DFT results

formula  case  theory  remark  Fermi-referenced Zr 3d binding energy of the solid minus the vacuum-referenced value for ZrF4 gas [eV]
amorphous ZrO2 capacitor with TiN(001) electrodes  Zr atom (bonded to 7 O at 2.00 to 2.48 Å; 3.0 Å into the amorphous ZrO2 from the electrode's outer plane) in a stack  r2SCAN ΔSCF  atoms' shifts narrowly missed their lab check; one small model of the interface; the stack has a lower, rebuilt form; a final state screened by an electron from the metal, up to 1 eV under the poorly screened one; the oxide's binding energies are probably too high  -8.71